compound & symmetry & theory & ħω_p [eV] & root-mean-square Fermi velocity [×10⁵ m/s] & product of resistivity and mean free path [×10⁻¹⁶ Ω m²] & smallest principal plasma frequency [eV] & ħω_p (max) [eV] & ρλ along the most favorable axis [×10⁻¹⁶ Ω m²] \\
\hline
Sr$_2$Ag$_3$ZnAl$_4$ & P-4m2 & r²SCAN & 5.44 & 7.39 & 12.7 & 4.82 & 5.72 & 11.1 \\